First-principles data

According to r2SCAN with semicore states, a Ga atom (bonded to 4 O at 1.82 to 1.87 Å) in amorphous In-Ga-Zn oxide (In:Ga:Zn = 1:1:4) (defect-free, quenched sample 1) (remark: such values missed their lab check; a learned potential made the glass) has a quadrupole interaction constant C_Q of the ⁷¹Ga nucleus of -10.1 MHz.
At the HSE06 on r2SCAN+rVV10 geometries level, 4H hexagonal PbSnO3 (stress-free, space group P31c) (remark: not checked against measurements; the 4H hexagonal cell's phonons weren't tested) shows a calculated energy gap of 3.98 eV.